gaseous Mo(C2H4)⁺, sextet, cation of: (ethylene)molybdenum | ωB97M-V//ωB97X-D3(BJ) | electronic energy of the quartet relative to the sextet 0.53 eV